Within r2SCAN+rVV10, a (110)-oriented tetragonal AlRbTe2 surface (space group I-42d) is found to have a surface energy of 0.36 J/m2.
monoclinic Ag3O6TaZn2 (space group C2/m) was studied in the study of doping limits (r2SCAN, against HSE06's band edges), where its p-type doping limit above the valence-band top equals 0.42 eV, its n-type doping limit below the conduction-band bottom equals 1.21 eV and its lower doping limit equals 0.42 eV.
a (110)-oriented cubic ordered CdTe0.0625S0.9375 surface (space group Im-3m) was studied in r2SCAN+rVV10 (remark: perhaps lowered by a distortion), where its surface energy equals 0.71 J/m2.
a (11-22)-oriented hexagonal Bi2Tl surface (space group P6/mmm) was studied in r2SCAN+rVV10, where its work function equals 3.80 eV.
The (114) surface of IrPt3Si2 (space group I-42d) was studied in r2SCAN, where its surface energy equals 2.18 J/m2.
Within r2SCAN+rVV10, triclinic AsS3 (space group P1) is found to have a calculated least direct gap of 2.34 eV.
Within r2SCAN, Reuss's bound at 300 K, tetragonal BBe2N4P (space group I-4) is found to have a Reuss bulk modulus at 300 K by r2SCAN of 263.4 GPa.
Nb2Co3Al (space group P63/mmc) was studied in r2SCAN, where its mean energy of a set of vacancies equals 2.34 eV.
Within r2SCAN+rVV10, a neutral Ag monovacancy in triclinic AgGaIn2Se2Te3 (space group P1) is found to have a change of the net moment by a vacancy of 0.68 μB.
Within r2SCAN, La2Si3O9 (space group P63/m) is found to have a volume of 14.5 Å³/atom.
Within r2SCAN, ThCr2Si2-type Co2ScSi2 is found to have a formation energy of -0.72 eV/atom.
Sc2HfPb2N2 (space group P-3m1) was studied in r2SCANh, where its calculated band gap equals 0.00 eV.